Simulation summary

formula  symmetry  method  result
GdLiRb₂Cl₆  Fm-3m, No. 225  r2SCAN+rVV10  density of states effective mass for electrons 26 m0; CB effective density of states at 300 K 3.4e+21 cm^-3; gap to the next-higher conduction band in the same spin channel 0.06 eV; energy of the opposite-spin conduction band minimum above the CBM 0.95 eV; effective mass of a hole (m*h) 2.0 m0; hole DOS effective mass 7.8 m0
YCe₂Rb₃Se₆  C2/m, No. 12  r2SCAN+rVV10  density of states effective mass for electrons 9.7 m0; CB effective density of states at 300 K 7.5e+20 cm^-3; gap to the next-higher conduction band in the same spin channel 0.00 eV; hole DOS effective mass 32 m0; NV (300 K) 4.5e+21 cm^-3; spacing between the uppermost valence band and the next one of like spin 1.51 eV